Calculated properties

| Formula | Space group | System | Method | Remark | Anisotropic component (A∥ − A_iso)/2 of the ⁹¹Zr hyperfine tensor [MHz] |
|---|---|---|---|---|---|
| monoclinic ZrO₂ | P2₁/c | C substituting for O next to Y substituting for Zr, charge +2, spin 1/2, on the O site with 3 Zr at a mean 2.09 Å, about C1 symmetry, nucleus: Zr with 7 O at 2.10 to 2.23 Å, 2.93 Å from the atom with the most spin | r2SCAN on HSE06 geometries | the isotropic part lacks core polarization; in a test radical the isotropic part was over 25% off the all-electron value | -2.15 |